Calculated properties

Compound & Symmetry & System & Theory & Result \\
\hline
LaGa$_2$ & P6/mmm, hexagonal & biaxial ε$_∥$ = -3.6%, (11-20) plane & AM05 & D(E) averaged from about 0.2 eV below to about 0.2 eV above E$_F$ 0.618 states/eV per atom; average Fermi velocity 4.316 10⁵ m/s; strain energy 32.12 meV per atom; mean biaxial stress (tension positive) -6.408 GPa \\
Fe$_2$CrCSn & P4/mmm, tetragonal & - & DFT (r2SCAN) & D(E) averaged from about 0.2 eV below to about 0.2 eV above E$_F$ 0.653 states/eV per atom; degree of spin polarisation around E$_F$ -27.27 %; isotropic shear modulus μ (Hill approximation) 54.52 GPa; E$_{VRH}$ 144.3 GPa; elastic stiffness coefficient c$_{11}$ 306.7 GPa; elastic stiffness coefficient c$_{12}$ 98.93 GPa \\